First-principles data

pristine Ir(111), surface Ir atom (bonded to 9 Ir, and to C and B of the adsorbate; 0.2 Å above the adsorbate-free surface's top heavy atom) beside reacted BMe3 (split into C2H6B (on Ir) and CH3 (on Ir)), adsorbate coverage of 0.98 per nm² / r2SCAN on r2SCAN+rVV10 geometries (remark: other products may be lower) / Bader charge of Ir (ground state): -0.02 e / Bader charge of Ir (with the core hole, counting its charge): -0.18 e